{"formula": "RuCuAl4", "sg": "P4/mmm", "case": "neutral point defect V_{Ru}, supercell size: 24 atoms, reference: pure elements", "xc": "PET-OMAD-S (machine-learned potential)", "formation energy [eV]": 2.35}
{"formula": "GeSi2", "sg": "C2/c", "xc": "PET-MAD-S 1.6 (machine-learned potential)", "volume [Å³/atom]": 21.0}
{"formula": "KC", "sg": "Immm", "xc": "PBE+D3(BJ)", "computed smallest direct gap [eV]": 3.284}
{"formula": "TiNiSi2(100)", "sg": "Pmn2_1", "case": "film thickness 7.6 Å", "xc": "r2SCAN", "work function [eV]": 4.36}
{"formula": "TaWN2(010)", "sg": "Pmc2_1", "case": "film thickness 17.5 Å", "xc": "PW91", "density of states within about 0.2 eV of the Fermi level [states/eV per atom]": 0.418}
{"formula": "CSi2O6", "sg": "C2", "case": "neutral point defect V_{O} (site 3 of 3), 36 atoms/cell", "xc": "PBEsol", "computed widest gap near the Fermi level [eV]": 5.427, "computed gap between filled and empty levels [eV]": 5.427}
{"formula": "Sn4GeSeTe4(11-20)", "sg": "R3m", "case": "film thickness 8.8 Å", "xc": "HSE06", "computed band gap [eV]": 1.02}
{"formula": "monoclinic AlGaO3", "sg": "C2/m", "xc": "PET-OMAD-S (machine-learned potential)", "energy of mixing from Ga2O3 and Al2O3 in the C2/m structure [meV/atom]": 24.74}